compound & symmetry & method & volume-normalized absorption cross section of a small nanosphere in water (400–700 nm) [μm²/μm³] & volume-normalized absorption cross section of a small nanosphere in water (700–1350 nm) [μm²/μm³] \\
\hline
BaAg$_{5}$Al$_{7}$ & No. 44 & r2SCAN & 11 & 3.7 \\
Ca$_{8}$CuGa$_{2}$ & No. 12 & r2SCAN & 32 & 6.9 \\
GeSb$_{4}$Te$_{4}$ & No. 164 & r²SCAN+rVV10 & 6.9 & 1.6 \\
Sr$_{2}$PtSi$_{2}$ & No. 12 & r2SCAN & 21 & 9.7 \\